{"compound": "GdFe3Al2", "space_group": "P6/mmm", "method": "r²SCAN", "net magnetic moment μ [μB per atom]": 0.24}